Computed values

Compound, System, Method, Remark, Segregation energy from a substitutional site in bulk Mo (negative if bound) (most stable site) [eV]
Pd at the Σ7 (321)[-111] symmetric tilt grain boundary in bcc Mo, one solute atom per 0.93 nm², DFT (PBEsol), the same calculation in r2SCAN missed its lab check, -1.06